Calculated properties

When an O atom (bonded to 3 In and 1 Zn; to 2 In and 2 Zn without the defect; 2.19 Å from the defect) at an O vacancy (charge +2; the missing O was bonded to 2 In and 2 Zn; nearest metals Zn at 2.0 Å, In at 2.2 Å, Zn at 2.3 Å, In at 2.4 Å and In at 3.6 Å) in amorphous In-Zn oxide (In:Zn = 2:1) is calculated with r²SCAN (remark: such values missed their lab check; a learned potential made the glass; includes a lasting rearrangement of the glass), the NQCC C_Q for ¹⁷O is -3.17 MHz and the EFG tensor asymmetry is 0.88.
We ran a collision-limit estimate on CCSD(T)//PBE0-D3(BJ) on the gas-phase reaction [Y(SiH3)3]2 → 2 Y(SiH3)3 (remark: not checked against measurements) and found that its upper limit of log10 k∞ (k∞ in s⁻¹) at 200 °C is -17.3, its upper limit of log10 k∞ (k∞ in s⁻¹) at 300 °C is -10.4 and its upper limit of log10 k∞ (k∞ in s⁻¹) at 400 °C is -5.6.
We ran r2SCAN ΔSCF on a metal with a share of the trapped electrons at interstitial H (charge -1; with two electrons trapped on metals) in non-crystalline In–Ga–Zn oxide with [In]:[Ga]:[Zn] = 3:1:1 (remark: not checked against measurements; a learned potential made the glass; without the cell's charged background, about 0.2 eV higher per unit of positive charge; most sites may ionize in a larger cell; some sites aren't minima in HSE06; most sites include a lasting rearrangement of the glass; most sites are probably less stable than at charge +1) and found that its mean In 3d core-level binding-energy shift over 38 In sites (relative to the In mean in the defect-free film) is -0.35 eV, its In 3d CLS (min. of 38 In sites, site BE minus average In BE in the defect-free film) is -0.99 eV, its Eb(In 3d, highest of 38 In sites) − Eb(In 3d, defect-free film mean) is 0.15 eV, its In 3d BE shift vs. the defect-free film's In mean (average of the 13 sites with 3 O as bonded neighbors) is -0.31 eV, its In 3d BE shift vs. the defect-free film's In mean (average of the 16 sites with 4 O as bonded neighbors) is -0.42 eV and its In 3d BE shift vs. the defect-free film's In mean (average of the 9 sites with 5 O as bonded neighbors) is -0.28 eV.
We ran rev-vdW-DF2 on WSe2 (2H, freestanding monolayer, 2% biaxial tension) with Mo in place of one W atom (remark: a lower bound, as the guest's own compounds aren't counted; not checked against measurements) and found that its formation energy of the neutral defect under W-rich conditions, with μ_Mo referenced to bcc Mo is -0.39 eV and its formation energy of the neutral defect under Se-rich conditions, with μ_Mo referenced to bcc Mo is -1.84 eV.
We ran r2SCAN+rVV10 on the reaction OH* + NH3 → NH2* + H2O (surface group's replacement) on hydroxylated bixbyite In2O3(111), OH_br density = 3.4 nm⁻² (br = bridging) (1.78 nm² slab cell) (remark: not checked against measurements; the barrier may be largely the molecule's release from another site) and found that its energy barrier measured from the adsorbed state is 1.03 eV, its energy of the transition state above the separated reactants is -0.09 eV, its reverse barrier height with respect to the products in their adsorbed state is 0.40 eV and its ΔE‡_overall, largest rise from any state to a subsequent one, desorption step included is 1.43 eV.
We ran HSE06 ΔSCF on r2SCAN geometries on Li on Ga's site next to Li on Ga's site in β-Ga2O3 (C2/m) (charge 0, on the Ga site with 4 O at 1.84 to 1.87 Å, atom: Li with 4 O at 1.85 to 2.05 Å, part of the defect) (remark: such values missed their lab check, which had only other elements) and found that its Li 1s XPS chemical shift vs. Li on the Ga site (q = -2) is 1.29 eV.
We ran rev-vdW-DF2 on an adatom of Ga on free-standing monolayer 2H-WS2 and found that its ground-state charge for electron chemical potential at midgap is 1 e.
We ran r2SCAN+rVV10 on the band of the bend of OH bonded to Si (the lower in wavenumber of 2 such; one mode per cell) at the reacting site after the step O-HfI3* + H2S → O-HfI2(SH)* + HI (earlier: HfI4 binds at O-H and loses I as HI) on low-cristobalite SiO2(101) (single-silanol coverage: 4.9 nm⁻²) (lateral cell size 1.6 nm²) (remark: not checked against measurements; the product may have lower forms) and found that its IIR per cell (E ⊥ surface) is 88 km/mol.
When a dangling bond on a Ga atom bonded to three N, with Br added, near the interface of Si3N4 on the polar orientations of GaN (0.6 Å from the Si3N4/Ga-face GaN(0001) interface (interface 1), on the GaN side) is calculated with HSE06 (remark: one site in one model; the passivant also bonds to other atoms), the net spin polarization N↑ − N↓ in charge state +1 is 1 μB, the shortest bond distance from the Br atom, to a neighbouring Ga, charge state +1 is 2.289 Å, the IAO charge of the Br atom, charge state +1 is -0.02 e and the Hirshfeld spin population of the most spin-polarized atom, N, charge state +1 is 0.63 μB.
We ran r2SCAN+rVV10 on the reaction HCl(g) → Cl* + H* (dissociative adsorption; Cl goes to the In adatom and H to the N rest atom) at an adatom and the nearest rest atom (bare In and bare N) on clean InN(000-1) surface with indium adatoms in a (2×2) arrangement (1.30 nm² slab cell) and found that its length of the newly formed Cl-In bond in the product is 2.34 Å and its length of the newly formed H-N bond in the product is 1.02 Å.
When a scandium atom occupying a gallium lattice site paired with a scandium atom occupying a gallium lattice site (Sc_{Ga}–Sc_{Ga}) in gallium nitride (charge 0, atom: Sc with 4 N at 2.05 to 2.07 Å, part of the defect) is calculated with PBEsol ΔSCF on r2SCAN geometries (remark: such values missed their lab check, which had only other elements), the Sc 2p XPS chemical shift vs. Sc on the Ga site (q = 0) is -0.04 eV.
We ran PBEsol on HSE06 geometries on a Ge dangling bond (backed by three Ge) (charge -1; 2.0 Å into the Ge from the interface; nearest its centre are Ge at 0.0 Å, Ge at 2.5 Å and Ge at 2.5 Å) in a stack of GeO2 on Ge(001) (model 2) (remark: atoms' shifts narrowly missed their lab check; one small model of the interface) and found that its change in initial-state Ge 2p binding energy caused by the defect at one atom 0.0 Å from its centre is -0.76 eV, its defect-induced ΔEB(Ge 2p) (initial state, averaged over 3 atoms 2.5 Å from the defect center) is -0.40 eV, its change in initial-state O 1s binding energy caused by the defect at one atom 3.5 Å from its centre is -0.30 eV, its defect-induced O 1s core-level binding energy shift (initial-state approximation, single atom at 3.6 Å from the defect centre, lower-valued of 2 groups there) is -0.27 eV, its initial-state O 1s BE shift due to the defect for the atom with the higher of 2 distinct values 3.6 Å from its center is -0.19 eV and its defect-induced Ge 2p core-level binding energy shift (initial-state approximation, single atom at 3.8 Å from the defect centre, lower-valued of 2 groups there) is -0.30 eV.
We ran r2SCAN ΔSCF on r2SCAN+rVV10 geometries on a Cl atom (bonded to Ti, and to Ti of the surface; accepting an H bond from O; one of 2 alike) of intact adsorbed TiCl4 on hydroxylated anatase TiO2(001) at a terminal OH coverage of 4.7 nm⁻² (coverage 0.78 × 10¹⁴ cm⁻²) (remark: not checked against measurements; the real surface's full reconstruction is left out; a bond of the surface opens) and found that its Cl 2p3/2 core-level shift (CLS) from the line of Cl bound to Ti in gas-phase TiCl4 is -1.39 eV, its Cl 2p3/2 CLS in the initial-state approximation, relative to Cl bonded to Ti in isolated TiCl4 molecules is -0.13 eV and its core-hole screening part of the Cl 2p3/2 CLS relative to Cl bonded to Ti in an isolated TiCl4 molecule is -1.26 eV.
When Mn diffusion along the Σ13 (431)[-111] symmetric tilt grain boundary in fcc Cu is calculated with PBEsol (remark: the same calculation in r2SCAN missed its lab check), the segregation energy referenced to the solute's lowest-energy site in bulk Cu (negative values favor segregation) is -0.28 eV.
We ran HSE06 ΔSCF on r2SCAN+rVV10 geometries on a surface O atom (bonded to H and Al, and to Hf of the adsorbate; accepting an H bond from O; level with the adsorbate-free surface's top heavy atom) beside intact adsorbed HfCl4 on hydroxyl-covered α-Al2O3(1-102) bearing 4.1 bridging and 4.1 terminal OH per nm² (coverage 0.82 × 10¹⁴ cm⁻²) (remark: its lab check passed, but had no case like this; a bond of the surface opens) and found that its O 1s binding energy (referenced to the vacuum level of the adsorbate-free surface, calibrated to one measured line) is 536.84 eV and its O 1s chemical shift referenced to the substrate's own O 1s line is 1.08 eV.
We ran HSE06 on cobalt at an interstitial site (Co_{i}) in rutile germanium dioxide (remark: a lower state may be missing; this method missed its lab check on levels) and found that its zero-phonon line (ZPL) for electron capture at q = +3 is 2.33 eV, its relaxation energy E_rel (electron capture, initial charge +3) is 1.33 eV, its mean phonon energy ħω for electron capture at q = +3 is 76 meV, its lower-bound estimate of the Huang–Rhys parameter S for electron trapping in charge state +3 is 17.4, its classical barrier for nonradiative electron capture in the +3 charge state is 0.19 eV and its PL band maximum ħω_max for radiative capture of a CBM electron in charge state +3 is 1.00 eV.